First-principles data

Calculations on a Hf substitutional on Al paired with a Zr substitutional on Al (Hf_{Al}–Zr_{Al}) in α-alumina (R-3c) (charge -1, spin 1/2, about C1 symmetry, nucleus: Hf with 6 O at 2.06 to 2.21 Å, part of the defect, 2.56 Å from the atom with the most spin) with PBEsol on HSE06 geometries yield a net spin on the atom (in its Voronoi cell) of 0.269 electrons.

With DFT-HSE06, we obtain for a single P-for-S substitution in a freestanding 2H-MoS2 monolayer strained in plane to εxx = εyy = +4% (remark: such sites, shapes and spins missed their lab check) a net spin moment (charge +1) of 0.0 μB, a distance from the P atom to its nearest neighbour, Mo (charge +1) of 2.40 Å, a net spin moment (charge 0) of 1 μB, a distance from the P atom to its nearest neighbour, Mo (charge 0) of 2.40 Å, a Bader charge of the P atom (charge 0) of -0.41 e and a net spin moment (charge -1) of 0.0 μB.

Calculations on a vanadium substitutional on Nb in ζ-niobium pentoxide with DD-RSH-CAM (remark: this charge state isn't settled) yield a distance from the V atom to its nearest neighbour, O (charge +4) of 1.58 Å, a displacement of the V atom from the lattice site (charge +4) of 0.43 Å, a distance from the V atom to its nearest neighbour, O (charge +3) of 1.69 Å, a displacement of the V atom from the lattice site (charge +3) of 0.63 Å, a distance from the V atom to its nearest neighbour, O (charge +2) of 1.58 Å and a displacement of the V atom from the lattice site (charge +2) of 0.23 Å.

Calculations on the reaction Ru(CO)4* + O* → Ru(CO)3* + CO2* on Ru(0001) precovered with 5.0 O per nm² (1.59 nm² cell) with harmonic transition-state theory on RPBE//rev-vdW-DF2 (remark: a ligand is bound by another atom than usual; the barrier may be too low, as DFT didn't follow the whole path; DFT didn't follow the whole path; may be too fast, as any rise to the separated fragments isn't counted) yield a log10 of the forward rate constant in s⁻¹ (200 °C, per site at unit coverages) of -3.0, a log10 of the forward rate constant in s⁻¹ (300 °C, per site at unit coverages) of 0.0 and a log10 of the forward rate constant in s⁻¹ (400 °C, per site at unit coverages) of 2.1.

With PBEsol ΔSCF on r2SCAN+rVV10 geometries, we obtain for a Zr atom (in C9H24N3Zr; bonded to 3 N, H and C, and to 2 O of the surface) of reacted Zr(NEtMe)4 (split into C9H24N3Zr (on Mo and O) and C3H8N (on Mo)) on O(2×1)/Mo(110) with threefold-hollow adsorption at θ_O = 0.5 (coverage 0.55 per nm²) (remark: not checked against measurements; other products may be lower; less sure for a transition metal in a compound) a core-level Zr 3d5/2 binding-energy shift (relative to Zr bonded to 4 N in gaseous Zr(NEtMe)4, after adding the adsorbate-free surface's work function) of 0.59 eV.

Calculations on Mg on Hf's site next to Sc on Hf's site in monoclinic HfO2 (P21/c) (charge 0, spin 1/2, about C1 symmetry, nucleus: Mg with 7 O at 2.00 to 2.44 Å, part of the defect, 2.44 Å from the atom with the most spin) with DFT-HSE06 (remark: the sign means little, as η is near 1) yield a quadrupole coupling eQVzz/h of ²⁵Mg of 3.83 MHz and a field-gradient asymmetry η of 1.

With DFT (LDA), we obtain for Al/H co-substituted tetragonal ZrO2 of space group P42/nmc, with Al on 3.12% of cation sites and H on 1.56% of anion sites (stress-free, one quasi-random Zr31AlO63H cell) (remark: not checked against measurements) a mean optical permittivity of 5.57.

With DD-PBE0, we obtain for N on O's site in amorphous Ga-Zn oxide (Ga:Zn = 1:2) (at an O site originally bonded to Ga at 1.89 Å, Ga at 1.95 Å, Zn at 2.09 Å, Zn at 2.15 Å, Fermi level at the conduction band minimum, against ½N2 and ½O2) (remark: a learned potential made the glass; not checked against measurements, and a related check on crystals missed; one site in one model; may include the glass's own relaxation) a formation energy (charge +1) of 5.52 eV and a formation energy (charge -1) of 2.64 eV.

Calculations on a substitutional Co impurity (Co_{Ge}) in diamond-cubic germanium (Fd-3m) (at the measured lattice, charge 0, spin 1/2, about C3v symmetry, nucleus: Ge with 4 Ge at 2.44 to 2.45 Å, 6.17 Å from the atom with the most spin, mean of 3 alike) with DFT-HSE06 (remark: may be spin-contaminated; the isotropic part lacks core polarization) yield a principal ⁷³Ge hyperfine value (smallest in size) of -8.93 MHz, a principal ⁷³Ge hyperfine value (middle in size) of -9.20 MHz and a principal ⁷³Ge hyperfine value (largest in size) of -10.4 MHz.

With r2SCAN on HSE06 geometries, we obtain for a N substitutional on O paired with a Zr substitutional on Si (N_{O}–Zr_{Si}) in alpha-quartz silica (charge +2, spin 1/2, about C1 symmetry, nucleus: O with 2 Si at 1.58 to 1.64 Å, 2.75 Å from the atom with the most spin) (remark: in a test radical the isotropic part was over 25% off the all-electron value) an isotropic ¹⁷O hyperfine coupling a of -5.71 MHz and an axial ¹⁷O hyperfine coupling b (A∥ = a + 2b) of -4.90 MHz.

With rev-vdW-DF2, we obtain for the band of the skeletal bend at OH bonded to Ga and In (mixed with the skeletal bend at C bonded to three C and N; In-O stretch of OH bonded to Ga and In; one mode per cell) at the reacting site before the step O-SiH2(NHtBu)* + H2O → O-SiH2(OH)* + tBuNH2 (earlier: SiH2(NHtBu)2 binds at O-H and loses NHtBu as tBuNH2) on amorphous InGaZnO4 with 6.9 OH per nm² (1.2 nm² cell) (remark: not checked against measurements; one small patch, and a learned potential made the glass; less sure, as it couples to atoms that were held) an infrared intensity (per cell, field normal to the surface) of 0.0 km/mol.

With optB86b-vdW on r2SCAN geometries, we obtain for vacancy-mediated Sn diffusion in tantalum diboride (P6/mmm) (on Ta's site, paired with a vacancy of Ta) (remark: not checked against measurements; activation energies built on it missed their lab check) a migration barrier (within the (001) plane) of 4.95 eV, a upper bound on the migration barrier (in all three dimensions) of 7.75 eV and a top of the highest hop in which the guest moves (above the lowest guest-vacancy pair) of 0.99 eV.